Crystal & Space group & Case & Theory & Remark & Result & observed \\
\hline
GaAl$_5$As$_4$Sb$_2$ & P1 & - & PET-OMat-S+D3(BJ) (machine-learned potential) & - & volume 24.8 Å³ per atom & - \\
(101)-oriented rutile MgF$_2$ surface & - & 7.7-Å-thick slab & PBE & - & computed smallest direct gap 5.892 eV & bulk MgF2 (P42/mnm): optical gap = 11.8 eV (single crystal) \\
ZrHfGe$_2$O$_8$ & P2 & - & PBEsol & - & density 6.151 g/cm³; mean distance to the nearest neighbour 1.914 Å; lattice constant a 5.423 Å; lattice constant b 5.447 Å; lattice constant c 5.637 Å; β of the conventional cell 118.3 ° & - \\
(100)-oriented MoTiN surface & I$\bar{4}$m2 & 4.2-Å-thick slab & PBE & - & mean distance to the nearest neighbour 2.035 Å; distance between the film's outermost nuclei 2.901 Å; shortest distance between two atoms 2.008 Å & - \\
(001)-oriented Fe surface & Fm$\bar{3}$m & 5.1-Å-thick slab & r2SCAN & doubtful & density of states within about 0.2 eV of the Fermi level 2.497 states/eV per atom & - \\
Mo$_3$NbAs$_4$ & Pm & P$_{As}$ (site 1 of 4), (001) biaxial strain ε$_∥$ = -1% (ordered-cell indexing), 1 of 16 sublattice sites & PET-MAD-S 1.6 (machine-learned potential) & - & substitution energy -0.71 eV & - \\
GeSiCSn & P3m1 & neutral V$_{Sn}$, 36-atom simulation cell & PBE & - & mean outward shift of the defect site's first shell of neighbours 0.346 Å; largest shift of a host atom 0.450 Å & - \\
In2PAs & Pm & neutral In-on-P antisite (site 3 of 3), 24-atom cell, from the pure elements & PBE & doubtful: it includes the strain energy of another functional's geometry & formation energy 2.46 eV & - \\
WSSe & Cm & 2D sheet, 2L & optB86b-vdW & doubtful & ionization energy 5.42 eV & - \\
Sr$_2$H$_3$NO$_6$ & P$\bar{6}$2m & - & PBEsol & - & static dielectric constant 9.1 & - \\
(10$\bar{1}$0)-oriented Al$_2$Ru surface & P$\bar{3}$m1 & 9.9-Å-thick slab & PBEsol & - & density of states within about 0.2 eV of the Fermi level 0.609 states/eV per atom & - \\
Cr23C6-type Ni$_{23}$B$_6$ & - & neutral V$_{B}$, 29-atom host supercell, B-rich regime & PET-OMat-S (machine-learned potential) & - & formation energy 1.72 eV & - \\
ordered Ga$_{0.6}$Al$_{0.4}$Sb & I$\bar{4}$m2 & Bi$_{Sb}$ (next to 4 Al), doped with 20% bismuth & LDA & - & computed gap between filled and empty levels 0.185 eV & - \\
Ge$_4$H & - & 2D sheet & r2SCAN & - & electron affinity 4.15 eV & - \\
NbTaSc$_2$O$_8$ & P2 & - & r2SCAN & doubtful & hole mass (harmonic mean over directions) 2.416 m_e & - \\
Cu$_4$Zr$_2$ScHfSi$_8$ & I4mm & - & LDA & - & density of states within about 0.4 eV of the Fermi level 0.411 states/eV per atom & - \\